Formula & Space group & Case & Theory & Remark & Result \\
\hline
NiMg2O3 & No. 12 & - & r2SCAN+U & - & rms displacement of O along the a axis at 298 K 0.064 angstrom; root mean square displacement (RMSD) of O along the crystallographic b axis at 298 K 0.063 angstrom; r.m.s. amplitude of thermal vibration of O along the c-axis at T = 298 K 0.064 angstrom \\
As8Te9 & No. 166 & - & r2SCAN+rVV10 & without LO-TO splitting & highest optical phonon frequency at Γ 226 cm-1 \\
TlSbF6 & No. 166 & CB electrons & HSE06+SOC & - & thermoelectric power (TEP) at 300 K with doping of 1e+18 per cubic centimetre -572 μV/K; thermoelectric power (TEP) at 300 K with doping of 1e+19 per cubic centimetre -375 μV/K; thermoelectric power (TEP) at 300 K with doping of 1e+20 per cubic centimetre -187 μV/K; thermoelectric power (TEP) at 300 K with doping of 1e+21 per cubic centimetre -57 μV/K \\
AlInCu2Se3S & No. 1 & - & DFT-r2SCAN & - & highest longitudinal piezoelectric constant e 0.20 C/m2; effective d33 along the optimum direction 2.3 pC/N; maximum shear piezoelectric charge constant 4.2 pC/N; magnitude of the hydrostatic piezoelectric strain constant 0.7 pC/N; maximum g33 over all directions 24.8 mV m/N; maximum thickness-mode electromechanical coupling coefficient k_t² 0.3 % \\
Au2SrP4 & No. 70 & at a temperature of 300 K & DFT-r2SCAN & - & frequency at 50% cumulative lattice thermal conductivity for 100 nm grains 93 cm-1; frequency at 90% cumulative lattice thermal conductivity for 100 nm grains 228 cm-1 \\
InBiLa2O7 & No. 74 & - & r2SCAN+SOC & - & a-axis Seebeck coefficient αa (undoped, T = 900 K) -266 μV/K; undoped b-axis Seebeck coefficient at 900 K -649 μV/K; undoped c-axis Seebeck coefficient at 900 K -673 μV/K \\
OsSbSe & No. 14 & CB electrons & r2SCAN+SOC & The undoped crystal's own electrons and holes change the coefficient by 10 μV/K or more up to 10¹⁸ per cm³ at 900 K, and the second set's often at heavier doping and lower temperature too. Those values hang on the gap, and on giving electrons and holes the same relaxation time. r2SCAN usually makes a gap too narrow. HSE06 gives these bands a gap of 1.63 eV & thermoelectric power (TEP) at 900 K with doping of 1e+18 per cubic centimetre -390 μV/K; thermoelectric power (TEP) at 900 K with doping of 1e+19 per cubic centimetre -605 μV/K; thermoelectric power (TEP) at 900 K with doping of 1e+20 per cubic centimetre -416 μV/K; thermoelectric power (TEP) at 900 K with doping of 1e+21 per cubic centimetre -219 μV/K \\
Au2BaGeSe2S2 & No. 5 & - & r2SCAN+SOC & The undoped crystal's own electrons and holes change the coefficient by 10 μV/K or more up to 10¹⁸ per cm³ at 900 K, and the second set's often at heavier doping and lower temperature too. Those values hang on the gap, and on giving electrons and holes the same relaxation time. r2SCAN usually makes a gap too narrow. HSE06 gives these bands a gap of 1.38 eV & equilibrium electron-hole pair density of the undoped crystal at 600 K 4.6e+15 per cm³; equilibrium electron-hole pair density of the undoped crystal at 900 K 1.9e+17 per cm³ \\